| crystal | case | theory | remark | energy above the wurtzite phase [meV per formula unit] |
|---|---|---|---|---|
| zincblende AlN with 2.08% of the cations replaced by Ti and 2.08% of the anions by C | no applied stress, one SQS realization with cell contents Al47TiCN47 | r2SCAN | not checked against measurements | 50.0 |